Computed values

At the r²SCAN+rVV10 level, SnAg₃Li₃(112̄0) (R3m) shows a specific surface energy of 0.87 J/m².